Simulation summary

At the r2SCAN level, Zn at the Ir Σ3 (112)[1-10] symmetric tilt GB (fcc) (solute swapped for an Ir atom 1.4 Å from the plane of the boundary, one per 0.72 nm² of boundary area) (remark: this method missed its lab check) shows an energy of the segregated solute minus that of the solute on a substitutional site in bulk Ir of -0.07 eV.